Computed values

r2SCAN meta-GGA predicts that the (010) surface of IrCuB [Fdd2] (9.9 Å film) has a mean nearest-neighbour (NN) spacing of 2.059 Å, a film thickness t from the outermost nuclear positions of 8.678 Å and a shortest nearest-neighbor distance of 1.983 Å.
DFT (PBEsol) predicts that a platinum-on-titanium substitution (Pt_Ti) (8-fold site) in Ge3 Ti5 [P6₃/mcm, no. 193] (1-in-20 replacement) has a substitutional energy of 0.86 eV.
HSE06 hybrid DFT predicts that a neutral vacancy on the hafnium sublattice (V_Hf) in Hf1 Mg1 Pt2 Sb2 [Fdd2, no. 43] (24-atom supercell, referenced to the pure elements) (remark: doubtful: it includes the strain energy of another functional's geometry) has a formation enthalpy of 3.78 eV.
HSE06+D3 predicts that a sheet of In7GaSe8 [R3m] (2 layers) (remark: doubtful) has an ionisation energy of 6.16 eV.
PBEsol+U predicts that the (001) surface of NaFeGe2O6 [C2/c] (10.5 Å film) (remark: not the ground state; doubtful: it includes the strain energy of another functional's geometry) has a γ_surf of 1.12 J/m².
DFT (PBEsol) predicts that a neutral Al vacancy (next to 6 Al and 6 Ga) in Ga5Al7 [C2/m] (36-atom cell) has a D(E) averaged from about 0.4 eV below to about 0.4 eV above EF of 0.380 states/eV per atom.
HISS gives the (010) Al1 Pd1 Pt2 Ti3 Zn2 surface [Amm2, no. 38] (6.4 Å thick) a D(E) averaged from about 0.2 eV below to about 0.2 eV above EF of 0.508 states/eV per atom.
LAK predicts that the (110) Be1 Sb2 Si1 surface [I4̄2d, no. 122] (12.3 Å thick) (remark: doubtful: it includes the strain energy of another functional's geometry) has a γ_surf of 0.84 J/m².
r2SCAN meta-GGA gives Pb substituting for Mg in Mg2Fe3Sn [R-3m] (1 in 8) (remark: doubtful: it includes the strain energy of another functional's geometry) a substitutional energy of 0.76 eV.
MACE-MPA-0 (machine-learned potential) predicts that a neutral Y vacancy (next to 2 Bi, 1 Si and 3 Te) in Y8SiBi3Te4 [R-3m] (32-atom cell, from the pure elements) has a formation enthalpy of 2.04 eV.
TASK predicts that Al3 As5 B2 [R3m, no. 160] has a theoretical largest Eg near the Fermi energy of 1.080 eV and a theoretical HOMO-LUMO energy gap ΔEHL of 1.080 eV.
r²SCAN+SOC predicts that an aluminum-on-indium substitution (Al_In) (site 1 of 3) in In2 Pt3 [P6₃/mmc, no. 194] (1-in-16 replacement) (remark: doubtful) has a D(E) averaged from about 0.4 eV below to about 0.4 eV above EF of 0.238 states/eV per atom.